Simulation summary

At the r²SCAN level, a neutral N vacancy (site 1 of 3) in GaAl5N3As3 (P1) (24-atom cell) shows a mean outward shift of the defect site's first shell of neighbours of -0.059 Å and a largest shift of a host atom of 0.461 Å.

At the PBEsol level, a Bi-for-Ti substitution (BiTi) in Ag4TiTe4 (I-42m) (1-in-4 replacement) shows a theoretical widest gap near the Fermi level of 0.891 eV and a theoretical gap between filled and empty levels of 0.000 eV.

According to PBEsol+DMFT, a Pd-for-Cd substitution (PdCd) in wurtz-stannite Ag2CdSiS4 (1-in-4 replacement) has a largest lasting moment of a d shell in the paramagnet of 0.149 μB and a largest instantaneous moment of a d shell of 0.755 μB.

At the SCAN0 level, Pb10TeSSe8 (P-1) (remark: doubtful: it includes the strain energy of another functional's geometry) shows an energy of mixing from Pb5SSe4 and Pb5TeSe4 in the C2/m structure of 3.430 meV/atom.

According to HISS, Rh2ZnIn5 (P42/m) has a density of states within about 0.4 eV of the Fermi level of 0.266 states/eV per atom.

At the HSE06 level, the (010) surface of Sc2InN3 (C2/c) (4.8 Å film) shows an electron affinity of 3.97 eV.

At the r²SCAN level, ZrPdGe (P21/m) shows a shortest distance between two atoms of 2.520 Å.

According to SevenNet-l3i5 (machine-learned potential), NaLi2Nb3Rh3In3 (Imm2) has a transverse speed of sound in a polycrystal of 1.519 km/s and an elastic Debye temperature of 201.5 K.